Computed values

amorphous SiO2 with 4.1 OH per nm², carrying the product of O-H* + RuCp2 → O-Ru(C5H5)* + CpH, reaction Ru(C5H5)* + H2 → RuH* + CpH, 1.45 nm² cell, gas at 10 Pa by transition-state theory on ωB97M-V//r²SCAN+rVV10 (remark: not checked against measurements; a lower path may exist; a structure isn't fully relaxed; one patch of a glass that a learned potential made; the precursor's own reaction is doubtful; the product can fall back, so it assumes a further step that takes 1 s; the slab has a lower form) => log10 of the net rate per site in s⁻¹, ignoring competing reactions (150 °C) -16.0, log10 of the net rate per site in s⁻¹, ignoring competing reactions (250 °C) -15.1, log10 of the net rate per site in s⁻¹, ignoring competing reactions (350 °C) -14.5, log10 of the net rate per site in s⁻¹, ignoring competing reactions (450 °C) -14.1